formula & symmetry & system & functional & remark & result \\
\hline
ThCr2Si2-type PrNi2As2 (1 0 3) surface & - & Ni-terminated, with As beneath & r2SCAN & - & outer atoms move out from slab middle (Ni) -0.43 Å \\
hexagonal BaHgSn (10-11) surface & P6_3/mmc, hexagonal & Ba-terminated, with Hg beneath & r2SCAN & - & work function 2.49 eV \\
YTe3 & Cmcm & - & r2SCAN+rVV10 & - & exfoliation energy 23.0 meV/Å²; exfoliation energy 54 meV/atom; layer states at Fermi level 0.19 per eV per atom; layer work function 4.96 eV; layer thickness between outermost nuclei 9.13 Å \\
cubic Ga4SbAs3 & P-43m, cubic & single As ↔ Sb site swap, charge: 0 & r2SCAN+rVV10 & - & energy to exchange two nearby atoms -0.17 eV \\
zincblende InP & - & silicon-tin pair (Si_In–Sn_In) & HSE06 & shallow levels aren't counted & only stable charge 2 e \\
BaAl2O4 & P6322 & (10-11) surface, ending in half a plane of O over O and Al & r2SCAN & - & outer atoms move out from slab middle (O) -0.11 Å \\
Ge0.933Cr0.067Te & R3m & random alloy & r2SCAN+rVV10 & - & mean nearest neighbour distances (Ge–Te) 3.00 Å; mean nearest neighbour distances (Cr–Te) 2.90 Å \\
orthorhombic YNiAl3 (1 0 0) surface & Pnma, orthorhombic & Y-terminated, with Al beneath & r2SCAN & - & outer atoms move out from slab middle (Y) -0.04 Å \\
CuCrP2Se6 & C2 & (001) surface, ending in 3 Se over P & r2SCAN+rVV10 & - & theoretical gap at face 0.63 eV \\
Y4N2S3 & Pnnm & N vacancy & HSE06 & further charges may be stable & transition level above valence band (+3/+2) 1.26 eV; transition level below conduction band (+3/+2) 0.86 eV \\
cubic Mg3ZnSe4 & P-43m, cubic & magnesium monovacancy (V_Mg) & r2SCAN+rVV10 with HSE06 band edges & further charges may be stable & zero phonon line (electron capture at charge -1) 1.34 eV; relaxation energy (electron capture at charge -1) 0.56 eV; mean phonon energy (electron capture at charge -1) 25 meV; lower bound on the Huang Rhys factor (electron capture at charge -1) 21.9; classical barrier to nonradiative capture (electron capture at charge -1) 0.27 eV; emission peak if radiative (electron capture at charge -1) 0.78 eV \\
HgCdSeS & R3m & Li on Cd's site & r2SCAN+rVV10 with HSE06 band edges & - & transition level above valence band (0/-1) 0.03 eV; transition level below conduction band (0/-1) 0.66 eV \\
I-Cu2WS4 & - & hydrogen in an interstitial position (H_i), at the defect's most favorable μ limit & r2SCAN+rVV10 with HSE06 band edges & - & formation energy with Fermi level at valence band top (charge +1) 0.60 eV; formation energy with Fermi level at valence band top (charge 0) 1.87 eV; formation energy with Fermi level at valence band top (charge -1) 3.92 eV \\
BeZnSi2P4 & I-4 & Ce on Zn's site, in the growth that favours it most & r2SCAN with HSE06 band edges & - & formation energy with Fermi level in mid gap 3.15 eV \\
alpha-FeSO4 (1 1 0) surface & Cmcm, orthorhombic & terminated by half a plane of Fe, with O beneath, from the bulk band edges & r2SCAN+U & - & electron affinity 2.66 eV \\
BaCa3Pd & I4mm & - & r2SCAN+rVV10 & - & layer strain when freed -3.7 %; layer spacing in the crystal 5.85 Å; shortest contact between layers 4.09 Å \\
tetragonal LaPdSb2 (0 0 1) surface & P4/nmm, tetragonal & terminated by half a plane of Sb, with La beneath & r2SCAN+rVV10 & - & surface energy 1.03 J/m2 \\
orthorhombic CdSiAsP & I2_12_12_1, orthorhombic & phosphorus monovacancy (V_P), at the defect's most favorable μ limit & r2SCAN with HSE06 band edges & further charges may be stable & formation energy with Fermi level at valence band top (charge +3) 1.46 eV; formation energy with Fermi level at valence band top (charge +2) 1.64 eV; formation energy with Fermi level at valence band top (charge +1) 1.77 eV; formation energy with Fermi level at valence band top (charge 0) 2.35 eV; formation energy with Fermi level at valence band top (charge -1) 3.16 eV; formation energy with Fermi level at valence band top (charge -2) 4.74 eV \\
zincblende GaAs & - & nitrogen-silicon pair (N_As–Si_Ga) & r2SCAN & - & lowest energy found relative to the nearest pair (charge +1, 4.7 Å apart) -0.15 eV \\
rhombohedral Sc4Pd3Ga & R-3m, rhombohedral & single Ga ↔ Pd site swap, charge: 0 & r2SCAN & - & energy to exchange two nearby atoms 0.05 eV \\
orthorhombic AgAlTeSe & I2_12_12_1, orthorhombic & aluminum monovacancy (V_Al) & HSE06 & - & transition level above valence band (0/-1) 0.45 eV; transition level below conduction band (0/-1) 1.61 eV; transition level above valence band (-1/-2) 1.27 eV; transition level below conduction band (-1/-2) 0.80 eV; transition level above valence band (-2/-3) 1.64 eV; transition level below conduction band (-2/-3) 0.43 eV \\
orthorhombic Ag3PSe4 & Pmn2_1, orthorhombic & silver monovacancy (V_Ag), 4b position, fractional coordinates 0.2, 0.28, 0.38 & HSE06 & - & transition level above valence band (0/-1) 0.11 eV; transition level below conduction band (0/-1) 1.29 eV \\
ternary skutterudite Rh2Ge3Se3 & R-3 & Cl on Se's site, site 18f at 0.02 0.19 0.33 & HSE06 & - & transition level above valence band (+1/0) 0.93 eV; transition level below conduction band (+1/0) 0.04 eV \\
rhombohedral CdIn4Sb4S (0001) surface & R3m, rhombohedral & Cd-terminated, with S beneath & r2SCAN+rVV10 & - & work function 3.04 eV \\
tetragonal Cu2S & P4_32_12, tetragonal & substitutional zinc impurity at the copper site (Zn_Cu) & DD-RSH-CAM & - & transition level above valence band (+1/0) 1.75 eV; transition level below conduction band (+1/0) 0.02 eV \\
MgFeF4 & Cmmm & (010) surface, ending in F over MgFeF2, from the bulk band edges & r2SCAN+U & - & electron affinity 2.90 eV \\
monoclinic BaCaAg (0 1 0) surface & P2_1/c, monoclinic & Ag-terminated, with Ba beneath & r2SCAN & - & tensile surface stress averaged over directions 0.0 N/m \\
tetragonal ZnP2 (1 0 3) surface & - & P-terminated, with Zn beneath, from the bulk band edges & HSE06 & - & electron affinity 3.73 eV \\
monoclinic HfO2 & P21/c & In on Hf's site next to Mg on Hf's site & HSE06 & the host may rearrange around In_Hf–Mg_Hf(+1); the host may rearrange around In_Hf–Mg_Hf(0) & transition level above valence band (+1/0) 0.44 eV; transition level below conduction band (+1/0) 5.25 eV \\
monoclinic Pb2NbO2(SeO3)2Cl (1 0 0) surface & P2_1, monoclinic & O-terminated, with Se beneath, from the bulk band edges & HSE06 & - & ionization energy 7.49 eV \\
rhombohedral Sc2GeS (10-11) surface & R-3m, rhombohedral & terminated by half a plane of Ge, with Sc beneath & r2SCAN & - & work function 2.88 eV \\
trigonal CaMg2Sb2 (10-12) surface & P-3m1, trigonal & terminated by half a plane of Ca, with Mg beneath, from the bulk band edges & r2SCAN+rVV10 & - & ionization energy 3.58 eV \\